Calculated properties

According to HSE, HgGa2SSe3 (space group P1) has an average electron effective mass of 0.16 mₑ.
According to r²SCAN, HfTi3O8 (space group Cm) (+1% biaxial strain in the (001) plane) has an average electron effective mass of 0.76 mₑ.
According to r²SCAN, hexagonal CaGaAsO (space group P63mc) (+2.25% shear deformation between [0001] and [1-100]) (remark: doubtful) has an average electron effective mass of 0.29 mₑ.
At the HSE level, rhombohedral Sc2CoCrO6 (space group R-3) (remark: doubtful) shows an average electron effective mass of 1.93 mₑ.
At the GGA-PBEsol level, tetragonal MgGeO3 (space group P4mm) shows an average electron effective mass of 0.24 mₑ.
According to r²SCAN, orthorhombic Ca4O2TeSe (space group Amm2) has an average electron effective mass of 0.38 mₑ.
According to AM05, monoclinic K2LaSbTe3S (space group Pm) (remark: doubtful) has an average electron effective mass of 0.24 mₑ.
According to HSE, tetragonal NaCu2VS4 (space group P-42m) (constrained to the NaCu2VSe4 lattice) has an average electron effective mass of 2.69 mₑ.
At the r²SCAN level, triclinic Cd2Mn2SSe3 (space group P1) shows an average electron effective mass of 0.20 mₑ.
At the GGA-PBEsol level, a nanosheet of Hf3S4Se2 (remark: doubtful) shows an average electron effective mass of 0.34 mₑ.
According to MN15-L, trigonal Ba2SrS3 (space group P-3m1) has an average electron effective mass of 0.45 mₑ.
At the GGA-PBEsol level, monoclinic W3CrO12 (space group Cm) (20 GPa) (remark: doubtful) shows an average electron effective mass of 0.90 mₑ.
At the PBEsol+D3(BJ) level, tetragonal AgGa4AlSe8 (space group P-42m) shows an average electron effective mass of 0.13 mₑ.
According to GGA-PBEsol, tetragonal SrLa2Te2F4 (space group I4/mmm) ([001] axis strained by +2%, remaining dimensions unchanged) has an average electron effective mass of 0.44 mₑ.
At the HSE level, tetragonal Na4TeO5 (space group I4) ((110)-plane biaxial strain: +1%, cell clamped out of plane) shows an average electron effective mass of 0.48 mₑ.
According to GGA-PBEsol, LiSb3O8 (space group P21/c) has an average electron effective mass of 0.29 mₑ.